Simulation summary

1. ordered AlP0.8As0.2 [Imm2]: GFN1-xTB (tight binding) shear modulus (Hill average) 36.37 GPa, Young's modulus (Hill average) 92.89 GPa, Poisson's ratio (Hill average) 0.277, Vickers hardness (empirical estimate) 5.492 GPa, longitudinal speed of sound in a polycrystal 6.757 km/s, transverse speed of sound in a polycrystal 3.752 km/s
2. LiSc2TaO6 [P2_1/c]: GGA-PBEsol shear modulus (Hill average) 61.57 GPa, Young's modulus (Hill average) 156.3 GPa, Poisson's ratio (Hill average) 0.269, longitudinal speed of sound in a polycrystal 5.850 km/s, transverse speed of sound in a polycrystal 3.288 km/s
3. HfTa3CN3 [Pm-3m]: PET-OMAD-S (machine-learned potential) shear modulus (Hill average) 151.7 GPa, Young's modulus (Hill average) 390.2 GPa, elastic constant C11 667.1 GPa, elastic constant C12 123.7 GPa, elastic constant C44 100.5 GPa, Poisson's ratio (Hill average) 0.287
4. Mg2CdO3 [P-3m1]: GGA-PBEsol shear modulus (Hill average) 83.59 GPa, Young's modulus (Hill average) 212.1 GPa, elastic constant C11 267.3 GPa, elastic constant C12 91.26 GPa, elastic constant C13 89.78 GPa
5. In5AlP6 [P3m1]: GFN1-xTB (tight binding) shear modulus (Hill average) 26.08 GPa, Young's modulus (Hill average) 69.36 GPa, elastic constant C11 103.5 GPa, elastic constant C12 51.23 GPa, elastic constant C13 43.08 GPa, elastic constant C33 130.3 GPa
6. Be2Zn4S2TeSe3 [C2]: SevenNet-l3i5+D3(BJ) (machine-learned potential) shear modulus (Hill average) 27.73 GPa, Young's modulus (Hill average) 73.75 GPa, Poisson's ratio (Hill average) 0.330, longitudinal speed of sound in a polycrystal 4.787 km/s, transverse speed of sound in a polycrystal 2.412 km/s, elastic Debye temperature 293.9 K
7. LiCu2VS3Se [Cm]: MACE-MPA-0 (machine-learned potential) shear modulus (Hill average) 14.19 GPa, Young's modulus (Hill average) 35.55 GPa, highest zone-centre vibration of the computed cell 440.2 cm⁻¹, energy of mixing from Cu3VS3Se and Li3VS3Se in the R3m structure 11.53 meV/atom, Poisson's ratio (Hill average) 0.253, longitudinal speed of sound in a polycrystal 3.602 km/s
8. SbInSe2 [Cm]: PET-OMAD-S (machine-learned potential) shear modulus (Hill average) 13.53 GPa, Young's modulus (Hill average) 36.29 GPa, Poisson's ratio (Hill average) 0.341, longitudinal speed of sound in a polycrystal 3.016 km/s, transverse speed of sound in a polycrystal 1.482 km/s, elastic Debye temperature 166.0 K
9. Mg4Al [Immm]: EAM (force field) shear modulus (Hill average) 14.23 GPa, Young's modulus (Hill average) 38.22 GPa, Poisson's ratio (Hill average) 0.343, longitudinal speed of sound in a polycrystal 5.575 km/s, transverse speed of sound in a polycrystal 2.725 km/s, elastic Debye temperature 327.6 K
10. ScNbS4 [P2/c]: SevenNet-l3i5 (machine-learned potential) shear modulus (Hill average) 22.79 GPa, Young's modulus (Hill average) 61.26 GPa, Poisson's ratio (Hill average) 0.344, longitudinal speed of sound in a polycrystal 5.282 km/s, transverse speed of sound in a polycrystal 2.577 km/s, elastic Debye temperature 310.2 K
11. MoFe5 [C2/m]: PET-OMat-S (machine-learned potential) shear modulus (Hill average) 78.82 GPa, Young's modulus (Hill average) 205.2 GPa, Poisson's ratio (Hill average) 0.301, longitudinal speed of sound in a polycrystal 5.698 km/s, transverse speed of sound in a polycrystal 3.037 km/s, elastic Debye temperature 439.4 K
12. HgSnBiP [I2_12_12_1]: PET-OMat-S (machine-learned potential) shear modulus (Hill average) 12.21 GPa, Young's modulus (Hill average) 33.13 GPa, Poisson's ratio (Hill average) 0.357, longitudinal speed of sound in a polycrystal 2.772 km/s, transverse speed of sound in a polycrystal 1.307 km/s, elastic Debye temperature 137.2 K
13. YLu3C2F4 [Cm]: PET-MAD-S 1.6 (machine-learned potential) shear modulus (Hill average) 42.12 GPa, Young's modulus (Hill average) 103.7 GPa, Poisson's ratio (Hill average) 0.231, longitudinal speed of sound in a polycrystal 3.914 km/s, transverse speed of sound in a polycrystal 2.315 km/s, elastic Debye temperature 309.0 K
14. Zn3InAlSe3S3 [P1]: PET-OMat-S (machine-learned potential) shear modulus (Hill average) 23.31 GPa, Young's modulus (Hill average) 58.61 GPa, highest zone-centre vibration of the computed cell 413.6 cm⁻¹, energy of mixing from Zn3InAlSe6 and Zn3InAlS6 in the R3 structure 1.316 meV/atom, Poisson's ratio (Hill average) 0.257, longitudinal speed of sound in a polycrystal 4.109 km/s
15. HfZrSn2S8 [I-4m2]: MACE-MPA-0 (machine-learned potential) (remark: doubtful: the cell is unstable against strain in DFT) shear modulus (Hill average) 23.89 GPa, Young's modulus (Hill average) 64.83 GPa, elastic constant C11 113.4 GPa, elastic constant C12 27.29 GPa, elastic constant C13 63.38 GPa, elastic constant C33 194.7 GPa
16. WAl [P4/nmm]: PET-OMAD-S (machine-learned potential) shear modulus (Hill average) 80.88 GPa, Young's modulus (Hill average) 211.6 GPa, elastic constant C11 244.3 GPa, elastic constant C12 180.0 GPa, elastic constant C13 142.3 GPa, elastic constant C33 242.2 GPa